crystal; symmetry; case; method; result
W3CoB3; Cmcm; neutral cobalt-site vacancy (VCo), 42-atom cell; HISS; mean density of states in a window of roughly ±0.4 eV centred on EF 0.247 states/eV per atom
TiMn2Pt; P4/mmm; Mo substituting for Ti, 1 in 8; DFT-PBEsol; "mean density of states in a window of roughly ±0.4 eV centred on EF 1.152 states/eV per atom; net spin magnetisation per cell 0.036 Bohr magnetons; largest atomic spin magnetic moment 2.325 Bohr magnetons"
Mg4La3; I4/mmm; neutral La vacancy (next to 8 La and 4 Mg), 35-atom cell; DFT-PBEsol; mean density of states in a window of roughly ±0.4 eV centred on EF 0.993 states/eV per atom
HfFeP; Pnma; -; DFT-r2SCAN; mean density of states in a window of roughly ±0.4 eV centred on EF 0.618 states/eV per atom
CaPt2AlGe; P4/nmm; -; mBEEF; mean density of states in a window of roughly ±0.4 eV centred on EF 0.516 states/eV per atom
UNi4In; F-43m; lead dopant on an indium site (PbIn), 1 in 4; OFR2; "mean density of states in a window of roughly ±0.4 eV centred on EF 1.211 states/eV per atom; spin polarization near the Fermi level 39.82 %; largest atomic spin magnetic moment 1.199 Bohr magnetons"
CaAg3Ga2; P6/mmm; aluminum dopant on a gallium site (AlGa), 1 in 12; MS1; mean density of states in a window of roughly ±0.4 eV centred on EF 0.369 states/eV per atom
Sr2Pd; I4/mmm; gold dopant on a palladium site (AuPd), 1 in 9; DFT-PBEsol; mean density of states in a window of roughly ±0.4 eV centred on EF 0.662 states/eV per atom
Sc5Ga2Te; Fmmm; neutral gallium-site vacancy (VGa), 32-atom cell; DFT-PBEsol; mean density of states in a window of roughly ±0.4 eV centred on EF 1.205 states/eV per atom
Cr3HfTi2N6; P3m1; neutral nitrogen-site vacancy (VN) (site 4 of 6), 48-atom cell; DFT-r2SCAN; "mean density of states in a window of roughly ±0.4 eV centred on EF 0.309 states/eV per atom; spin polarization near the Fermi level -3.18 %; net spin magnetisation per cell 31.23 Bohr magnetons; largest atomic spin magnetic moment 2.575 Bohr magnetons"
ScNiAl; P31m; -; DFT-HSE06; mean density of states in a window of roughly ±0.4 eV centred on EF 0.545 states/eV per atom
WGeSi; P4mm; -; DFT-r2SCAN; mean density of states in a window of roughly ±0.4 eV centred on EF 0.160 states/eV per atom
La6As2SeS3; C2/m; neutral lanthanum-site vacancy (VLa) (next to 2 As, 3 S and 1 Se), 36-atom cell; DFT-HSE06; mean density of states in a window of roughly ±0.4 eV centred on EF 0.306 states/eV per atom
ordered Sn1.5Ge3.5C; Cm; silicon dopant on a tin site (SiSn) (site 1 of 3), 1 in 9; DFT-HSE06; mean density of states in a window of roughly ±0.4 eV centred on EF 0.092 states/eV per atom
Ti5Sn3O; P63/mcm; neutral Sn-on-Ti antisite (8-fold site), 36-atom cell; SG4; mean density of states in a window of roughly ±0.4 eV centred on EF 0.717 states/eV per atom
ScZrSi; P4/nmm; neutral zirconium-site vacancy (VZr), 24-atom cell; DFT-PBEsol; mean density of states in a window of roughly ±0.4 eV centred on EF 0.920 states/eV per atom
VPt2Se4Te2; C2/m; Bi substituting for Te, 1 in 6; optB88-vdW; "mean density of states in a window of roughly ±0.4 eV centred on EF 0.487 states/eV per atom; spin polarization near the Fermi level 43.98 %; net spin magnetisation per cell 3.897 Bohr magnetons; largest atomic spin magnetic moment 1.756 Bohr magnetons"
Au9Ag2Sn; P4/mmm; neutral Sn-on-Ag antisite, 24-atom cell; r2SCAN+SOC; mean density of states in a window of roughly ±0.4 eV centred on EF 0.327 states/eV per atom
Sc5PSe4; I4/m; bromine dopant on a selenium site (BrSe), 1 in 12; r2SCAN+SOC; mean density of states in a window of roughly ±0.4 eV centred on EF 0.479 states/eV per atom
Ta2Ti6Si5Ge3; Pm; Mo substituting for Ta (next to 3 Ge, 5 Si, 2 Ta and 2 Ti), 1 in 4; vdW-DF-cx; mean density of states in a window of roughly ±0.4 eV centred on EF 0.622 states/eV per atom
Hf3Mn3GaSb2; P-62m; -; rev-vdW-DF2; "mean density of states in a window of roughly ±0.4 eV centred on EF 0.726 states/eV per atom; spin polarization near the Fermi level -31.83 %; largest atomic spin magnetic moment 2.868 Bohr magnetons"
CaZn2; P63/mmc; aluminum dopant on a zinc site (AlZn) (6-fold site), 1 in 24; DFT-PBEsol; mean density of states in a window of roughly ±0.4 eV centred on EF 0.448 states/eV per atom
La3Pd2CuAl3; P31m; -; HSEsol; mean density of states in a window of roughly ±0.4 eV centred on EF 0.431 states/eV per atom
NbWSnS6; -; P substituting for S (next to 2 Nb and 1 W) in a sheet, 1 in 30; DFT-HSE06; mean density of states in a window of roughly ±0.4 eV centred on EF 0.209 states/eV per atom